First-principles data

Crystal  Symmetry  System  Theory  Remark  Result
tetragonal Zr<sub>2</sub>Cu  -  crystal structure from r2SCAN  PBEsol + Boltzmann transport with a constant mean free path  the same calculation in r2SCAN missed its lab check; the lattice has imaginary phonons at 295 K in one or more functionals; the mean Hall coefficient's sign depends on the scattering that is assumed  weak-field ordinary Hall coefficient at 295 K with the magnetic field along the a axis -3.78 ×10⁻¹⁰ m³/C; low-field ordinary R<sub>H</sub> (295 K, H ∥ c) -3.08 ×10⁻¹⁰ m³/C; directional mean of the ordinary Hall coefficient for ω<sub>cτ</sub> ≪ 1 at 295 K (R<sub>H</sub> < 0 for electrons) -3.55 ×10⁻¹⁰ m³/C
Re3As7  Im-3m  r2SCAN structure  r²SCAN + Boltzmann transport with a constant relaxation time  this method missed its lab check on Hall coefficients for a constant mean free path; the mean Hall coefficient's sign depends on the scattering that is assumed  ordinary Hall coefficient for ω<sub>cτ</sub> ≪ 1 at 295 K (R<sub>H</sub> < 0 for electrons) -7.02 ×10⁻¹⁰ m³/C
B2 PdBe  Pm-3m  r2SCAN structure  r²SCAN + spin-orbit coupling + Boltzmann transport with a constant mean free path  the same calculation in r2SCAN missed its lab check; the lattice has imaginary phonons at 295 K in one or more functionals; the mean Hall coefficient's sign depends on the scattering that is assumed  ordinary Hall coefficient for ω<sub>cτ</sub> ≪ 1 at 295 K (R<sub>H</sub> < 0 for electrons) -0.760 ×10⁻¹⁰ m³/C
SrHgSn  P6<sub>3</sub>mc  crystal structure from r2SCAN  r²SCAN + spin-orbit coupling + Boltzmann transport with a constant relaxation time  the same calculation in r2SCAN missed its lab check on Hall coefficients for a constant mean free path; its Fermi surface is small, so slight doping could change this greatly  weak-field ordinary Hall coefficient at 295 K with the magnetic field along the a axis -14.3 ×10⁻¹⁰ m³/C; low-field ordinary R<sub>H</sub> (295 K, H ∥ c) -245 ×10⁻¹⁰ m³/C; directional mean of the ordinary Hall coefficient for ω<sub>cτ</sub> ≪ 1 at 295 K (R<sub>H</sub> < 0 for electrons) -91.3 ×10⁻¹⁰ m³/C
Na<sub>5</sub>Sn<sub>2</sub>  R-3m  crystal structure from r2SCAN  HSE06 + Boltzmann transport with a constant mean free path  the same calculation in r2SCAN missed its lab check; a component's sign depends on the scattering that is assumed  weak-field ordinary Hall coefficient at 295 K with the magnetic field along the a axis 11.2 ×10⁻¹⁰ m³/C; low-field ordinary R<sub>H</sub> (295 K, H ∥ c) -0.523 ×10⁻¹⁰ m³/C; directional mean of the ordinary Hall coefficient for ω<sub>cτ</sub> ≪ 1 at 295 K (R<sub>H</sub> < 0 for electrons) 7.31 ×10⁻¹⁰ m³/C
Ba<sub>3</sub>Ge<sub>5</sub>  Cmcm  crystal structure from r2SCAN, cell edges b, a, c in order of increasing length  r²SCAN + spin-orbit coupling + Boltzmann transport with a constant relaxation time  the same calculation in r2SCAN missed its lab check on Hall coefficients for a constant mean free path; a component's sign depends on the scattering that is assumed  weak-field ordinary Hall coefficient at 295 K with the magnetic field along the a axis 10.5 ×10⁻¹⁰ m³/C; weak-field ordinary Hall coefficient at 295 K with the magnetic field along the b axis 8.43 ×10⁻¹⁰ m³/C; low-field ordinary R<sub>H</sub> (295 K, H ∥ c) 0.660 ×10⁻¹⁰ m³/C; directional mean of the ordinary Hall coefficient for ω<sub>cτ</sub> ≪ 1 at 295 K (R<sub>H</sub> < 0 for electrons) 6.52 ×10⁻¹⁰ m³/C
La<sub>2</sub>Al<sub>2</sub>I  P6<sub>3</sub>/mmc  crystal structure from r2SCAN  HSE06 + Boltzmann transport with a constant relaxation time  the same calculation in r2SCAN missed its lab check on Hall coefficients for a constant mean free path; without dispersion, so weakly bound layers or chains may lie too far apart; the mean Hall coefficient's sign depends on the scattering that is assumed; so anisotropic that a polycrystal's value can lie far from the mean  weak-field ordinary Hall coefficient at 295 K with the magnetic field along the a axis 1.20 ×10⁻¹⁰ m³/C; low-field ordinary R<sub>H</sub> (295 K, H ∥ c) -2.86 ×10⁻¹⁰ m³/C; directional mean of the ordinary Hall coefficient for ω<sub>cτ</sub> ≪ 1 at 295 K (R<sub>H</sub> < 0 for electrons) -0.150 ×10⁻¹⁰ m³/C
Hg<sub>2</sub>Cd  I4/mmm  crystal structure from r2SCAN  r²SCAN + Boltzmann transport with a constant relaxation time  this method missed its lab check on Hall coefficients for a constant mean free path; the lattice has imaginary phonons at 295 K in one or more functionals; the mean Hall coefficient's sign depends on the scattering that is assumed  weak-field ordinary Hall coefficient at 295 K with the magnetic field along the a axis -0.455 ×10⁻¹⁰ m³/C; low-field ordinary R<sub>H</sub> (295 K, H ∥ c) 0.097 ×10⁻¹⁰ m³/C; directional mean of the ordinary Hall coefficient for ω<sub>cτ</sub> ≪ 1 at 295 K (R<sub>H</sub> < 0 for electrons) -0.271 ×10⁻¹⁰ m³/C
ScPdGa  Pnma  crystal structure from r2SCAN, cell edges b, a, c in order of increasing length  PBEsol + Boltzmann transport with a constant mean free path  the same calculation in r2SCAN missed its lab check; a component's sign depends on the scattering that is assumed; so anisotropic that a polycrystal's value can lie far from the mean  weak-field ordinary Hall coefficient at 295 K with the magnetic field along the a axis 3.49 ×10⁻¹⁰ m³/C; weak-field ordinary Hall coefficient at 295 K with the magnetic field along the b axis -0.182 ×10⁻¹⁰ m³/C; low-field ordinary R<sub>H</sub> (295 K, H ∥ c) -0.717 ×10⁻¹⁰ m³/C; directional mean of the ordinary Hall coefficient for ω<sub>cτ</sub> ≪ 1 at 295 K (R<sub>H</sub> < 0 for electrons) 0.863 ×10⁻¹⁰ m³/C
Y3SnC  Pm-3m  r2SCAN structure  HSE06 + Boltzmann transport with a constant relaxation time  the same calculation in r2SCAN missed its lab check on Hall coefficients for a constant mean free path  ordinary Hall coefficient for ω<sub>cτ</sub> ≪ 1 at 295 K (R<sub>H</sub> < 0 for electrons) -7.44 ×10⁻¹⁰ m³/C
Ca<sub>2</sub>InN  Cmcm  structure optimized with r2SCAN, axes chosen so that b > c > a  HSE06 + Boltzmann transport with a constant relaxation time  the same calculation in r2SCAN missed its lab check on Hall coefficients for a constant mean free path; so anisotropic that a polycrystal's value can lie far from the mean; numerically unsure, as it hardly conducts in one direction  weak-field ordinary Hall coefficient at 295 K with the magnetic field along the a axis 5.69 ×10⁻¹⁰ m³/C; weak-field ordinary Hall coefficient at 295 K with the magnetic field along the b axis 5.54 ×10⁻¹⁰ m³/C; low-field ordinary R<sub>H</sub> (295 K, H ∥ c) 7.70 ×10⁻¹⁰ m³/C; directional mean of the ordinary Hall coefficient for ω<sub>cτ</sub> ≪ 1 at 295 K (R<sub>H</sub> < 0 for electrons) 6.31 ×10⁻¹⁰ m³/C
SrGa2  P6/mmm  r2SCAN structure  r²SCAN + spin-orbit coupling + Boltzmann transport with a constant relaxation time  the same calculation in r2SCAN missed its lab check on Hall coefficients for a constant mean free path; the mean Hall coefficient's sign depends on the scattering that is assumed; so anisotropic that a polycrystal's value can lie far from the mean  weak-field ordinary Hall coefficient at 295 K with the magnetic field along the a axis -4.92 ×10⁻¹⁰ m³/C; low-field ordinary R<sub>H</sub> (295 K, H ∥ c) 17.4 ×10⁻¹⁰ m³/C; directional mean of the ordinary Hall coefficient for ω<sub>cτ</sub> ≪ 1 at 295 K (R<sub>H</sub> < 0 for electrons) 2.54 ×10⁻¹⁰ m³/C
tetragonal tin monophosphide  -  -  r²SCAN + Boltzmann transport with electron-phonon scattering  this method missed its lab check on Hall coefficients for a constant mean free path; so anisotropic that a polycrystal's value can lie far from the mean  weak-field ordinary Hall coefficient at 295 K with the magnetic field along the a axis -2.22 ×10⁻¹⁰ m³/C; low-field ordinary R<sub>H</sub> (295 K, H ∥ c) -2.40 ×10⁻¹⁰ m³/C; directional mean of the ordinary Hall coefficient for ω<sub>cτ</sub> ≪ 1 at 295 K (R<sub>H</sub> < 0 for electrons) -2.28 ×10⁻¹⁰ m³/C; 295 K Hall mobility calculated from directional means (phonon scattering only) 27 cm2/V·s
A7 P  R-3m  -  r²SCAN + Boltzmann transport with electron-phonon scattering  this method missed its lab check on Hall coefficients for a constant mean free path; without dispersion, so weakly bound layers or chains may lie too far apart  weak-field ordinary Hall coefficient at 295 K with the magnetic field along the a axis 52.3 ×10⁻¹⁰ m³/C; low-field ordinary R<sub>H</sub> (295 K, H ∥ c) 5.24 ×10⁻¹⁰ m³/C; directional mean of the ordinary Hall coefficient for ω<sub>cτ</sub> ≪ 1 at 295 K (R<sub>H</sub> < 0 for electrons) 36.6 ×10⁻¹⁰ m³/C; 295 K Hall mobility calculated from directional means (phonon scattering only) 91 cm2/V·s
MgAlSi  Pnma  crystal structure from r2SCAN, cell edges b, a, c in order of increasing length  PBEsol + Boltzmann transport with a constant relaxation time  the same calculation in r2SCAN missed its lab check on Hall coefficients for a constant mean free path; a component's sign depends on the scattering that is assumed; so anisotropic that a polycrystal's value can lie far from the mean  weak-field ordinary Hall coefficient at 295 K with the magnetic field along the a axis -0.251 ×10⁻¹⁰ m³/C; weak-field ordinary Hall coefficient at 295 K with the magnetic field along the b axis -0.829 ×10⁻¹⁰ m³/C; low-field ordinary R<sub>H</sub> (295 K, H ∥ c) -0.389 ×10⁻¹⁰ m³/C; directional mean of the ordinary Hall coefficient for ω<sub>cτ</sub> ≪ 1 at 295 K (R<sub>H</sub> < 0 for electrons) -0.490 ×10⁻¹⁰ m³/C
ScRu<sub>6</sub>P<sub>4</sub>  P-6m2  crystal structure from r2SCAN  PBEsol + Boltzmann transport with a constant mean free path  the same calculation in r2SCAN missed its lab check; a component's sign depends on the scattering that is assumed; so anisotropic that a polycrystal's value can lie far from the mean  weak-field ordinary Hall coefficient at 295 K with the magnetic field along the a axis 0.838 ×10⁻¹⁰ m³/C; low-field ordinary R<sub>H</sub> (295 K, H ∥ c) -1.42 ×10⁻¹⁰ m³/C; directional mean of the ordinary Hall coefficient for ω<sub>cτ</sub> ≪ 1 at 295 K (R<sub>H</sub> < 0 for electrons) 0.084 ×10⁻¹⁰ m³/C
C36 TiCr<sub>2</sub>  P6<sub>3</sub>/mmc  crystal structure from r2SCAN  HSE06 + Boltzmann transport with a constant relaxation time  the same calculation in r2SCAN missed its lab check on Hall coefficients for a constant mean free path; the mean Hall coefficient's sign depends on the scattering that is assumed  weak-field ordinary Hall coefficient at 295 K with the magnetic field along the a axis 0.779 ×10⁻¹⁰ m³/C; low-field ordinary R<sub>H</sub> (295 K, H ∥ c) 4.61 ×10⁻¹⁰ m³/C; directional mean of the ordinary Hall coefficient for ω<sub>cτ</sub> ≪ 1 at 295 K (R<sub>H</sub> < 0 for electrons) 2.06 ×10⁻¹⁰ m³/C
Pt<sub>3</sub>Sb<sub>2</sub>  Ibam  relaxed using the r2SCAN functional, c the shortest axis and b the longest  LAK + Boltzmann transport with a constant relaxation time  the same calculation in r2SCAN missed its lab check on Hall coefficients for a constant mean free path; the mean Hall coefficient's sign depends on the scattering that is assumed  weak-field ordinary Hall coefficient at 295 K with the magnetic field along the a axis 2.65 ×10⁻¹⁰ m³/C; weak-field ordinary Hall coefficient at 295 K with the magnetic field along the b axis 2.08 ×10⁻¹⁰ m³/C; low-field ordinary R<sub>H</sub> (295 K, H ∥ c) 1.25 ×10⁻¹⁰ m³/C; directional mean of the ordinary Hall coefficient for ω<sub>cτ</sub> ≪ 1 at 295 K (R<sub>H</sub> < 0 for electrons) 1.99 ×10⁻¹⁰ m³/C
KHg<sub>2</sub>  Imma  r2SCAN-optimized geometry with lattice parameters a < b < c  HSE06 + Boltzmann transport with a constant mean free path  the same calculation in r2SCAN missed its lab check  weak-field ordinary Hall coefficient at 295 K with the magnetic field along the a axis -2.03 ×10⁻¹⁰ m³/C; weak-field ordinary Hall coefficient at 295 K with the magnetic field along the b axis -2.87 ×10⁻¹⁰ m³/C; low-field ordinary R<sub>H</sub> (295 K, H ∥ c) -1.59 ×10⁻¹⁰ m³/C; directional mean of the ordinary Hall coefficient for ω<sub>cτ</sub> ≪ 1 at 295 K (R<sub>H</sub> < 0 for electrons) -2.17 ×10⁻¹⁰ m³/C
rutile-type osmium dioxide  -  crystal structure from r2SCAN  HSE06 + Boltzmann transport with a constant mean free path  the same calculation in r2SCAN missed its lab check; a component's sign depends on the scattering that is assumed  weak-field ordinary Hall coefficient at 295 K with the magnetic field along the a axis 8.21 ×10⁻¹⁰ m³/C; low-field ordinary R<sub>H</sub> (295 K, H ∥ c) -1.41 ×10⁻¹⁰ m³/C; directional mean of the ordinary Hall coefficient for ω<sub>cτ</sub> ≪ 1 at 295 K (R<sub>H</sub> < 0 for electrons) 5.00 ×10⁻¹⁰ m³/C
La<sub>2</sub>RhIn<sub>8</sub>  P4/mmm  crystal structure from r2SCAN  r²SCAN + spin-orbit coupling + Boltzmann transport with a constant relaxation time  the same calculation in r2SCAN missed its lab check on Hall coefficients for a constant mean free path; so anisotropic that a polycrystal's value can lie far from the mean  weak-field ordinary Hall coefficient at 295 K with the magnetic field along the a axis -1.82 ×10⁻¹⁰ m³/C; low-field ordinary R<sub>H</sub> (295 K, H ∥ c) -4.88 ×10⁻¹⁰ m³/C; directional mean of the ordinary Hall coefficient for ω<sub>cτ</sub> ≪ 1 at 295 K (R<sub>H</sub> < 0 for electrons) -2.84 ×10⁻¹⁰ m³/C
TaNiGe  Pnma  r2SCAN structure, axes b < a < c  r²SCAN + spin-orbit coupling + Boltzmann transport with a constant relaxation time  the same calculation in r2SCAN missed its lab check on Hall coefficients for a constant mean free path; a component's sign depends on the scattering that is assumed  weak-field ordinary Hall coefficient at 295 K with the magnetic field along the a axis 3.11 ×10⁻¹⁰ m³/C; weak-field ordinary Hall coefficient at 295 K with the magnetic field along the b axis 1.97 ×10⁻¹⁰ m³/C; low-field ordinary R<sub>H</sub> (295 K, H ∥ c) -1.37 ×10⁻¹⁰ m³/C; directional mean of the ordinary Hall coefficient for ω<sub>cτ</sub> ≪ 1 at 295 K (R<sub>H</sub> < 0 for electrons) 1.24 ×10⁻¹⁰ m³/C
CaBe2Ge2-type SrPd<sub>2</sub>Sb<sub>2</sub>  -  crystal structure from r2SCAN  r²SCAN + Boltzmann transport with a constant relaxation time  this method missed its lab check on Hall coefficients for a constant mean free path; so anisotropic that a polycrystal's value can lie far from the mean  weak-field ordinary Hall coefficient at 295 K with the magnetic field along the a axis 4.03 ×10⁻¹⁰ m³/C; low-field ordinary R<sub>H</sub> (295 K, H ∥ c) -1.93 ×10⁻¹⁰ m³/C; directional mean of the ordinary Hall coefficient for ω<sub>cτ</sub> ≪ 1 at 295 K (R<sub>H</sub> < 0 for electrons) 2.04 ×10⁻¹⁰ m³/C
LuPt2Si2  I4/mmm  r2SCAN structure  r²SCAN + Boltzmann transport with a constant relaxation time  this method missed its lab check on Hall coefficients for a constant mean free path; a component's sign depends on the scattering that is assumed  weak-field ordinary Hall coefficient at 295 K with the magnetic field along the a axis 1.74 ×10⁻¹⁰ m³/C; low-field ordinary R<sub>H</sub> (295 K, H ∥ c) -0.883 ×10⁻¹⁰ m³/C; directional mean of the ordinary Hall coefficient for ω<sub>cτ</sub> ≪ 1 at 295 K (R<sub>H</sub> < 0 for electrons) 0.866 ×10⁻¹⁰ m³/C